First-principles data

DFT-r2SCAN gives a hydroxyl's O at interstitial H (charge +1) in low-density amorphous structure of InGaZnO4 at 5.53 grams per cubic centimetre (remark: such values missed their lab check; a learned potential made the glass; some sites aren't minima in HSE06; some sites include a lasting rearrangement of the glass) a mean absolute nuclear quadrupole coupling constant C_Q of oxygen-17 across 37 sites of 5.99 MHz, a ¹⁷O C_Q magnitude (min of 37 sites) of 3.21 MHz, a highest absolute value of C_Q(¹⁷O) across 37 sites of 7.44 MHz, a site-to-site variation in the absolute ¹⁷O quadrupole coupling constant C_Q (1σ, 37 sites) of 0.94 MHz, a mean magnitude of the ¹⁷O quadrupolar coupling constant C_Q over the 7 sites coordinated by 1 Ga and 2 Zn of 6.02 MHz and a size of the quadrupole coupling C_Q of ¹⁷O, mean over the 6 sites where it's bonded to 2 In of 6.44 MHz.